Crystal, Symmetry, Case, Theory, Result
Co, P63/mmc, "in shear on (11-22) along [-1-123], other stresses relaxed", GGA-PBEsol, net magnetic moment of the 2-atom cell under a shear strain of 0% 3.14 Bohr magnetons; net magnetic moment of the 2-atom cell under a shear strain of 1.4% 3.15 Bohr magnetons; net magnetic moment of the 2-atom cell under a shear strain of 3.5% 3.16 Bohr magnetons; net magnetic moment of the 2-atom cell under a shear strain of 7% 3.18 Bohr magnetons; net magnetic moment of the 2-atom cell under a shear strain of 10.5% 3.2 Bohr magnetons; net magnetic moment of the 2-atom cell under a shear strain of 12.2% 3.21 Bohr magnetons
gallium arsenide (GaAs), "F-43m, no. 216", "ordered alloy with Mn substituting for 1 of 8 Ga atoms, neutral Ga7MnAs8 cell of symmetry F-43m, in shear on (111) along [11-2], other stresses relaxed", r²SCAN, net magnetic moment of the 16-atom cell under a shear strain of 35% 4.08 Bohr magnetons; net magnetic moment of the 16-atom cell under a shear strain of 35.9% 4.08 Bohr magnetons; net magnetic moment of the 16-atom cell under a shear strain of 36.8% 4.06 Bohr magnetons; net magnetic moment of the 16-atom cell under a shear strain of 38.5% 4.03 Bohr magnetons
CoFe, Pm-3m, "in tension along [100], other stresses relaxed", GGA-PBEsol, total magnetisation of a 2-atom cell strained 11.2% in tension 4.34 Bohr magnetons; total magnetisation of a 2-atom cell strained 12.5% in tension 4.31 Bohr magnetons; total magnetisation of a 2-atom cell strained 13.1% in tension 4.3 Bohr magnetons; total magnetisation of a 2-atom cell strained 13.8% in tension 4.28 Bohr magnetons; total magnetisation of a 2-atom cell strained 15% in tension 4.25 Bohr magnetons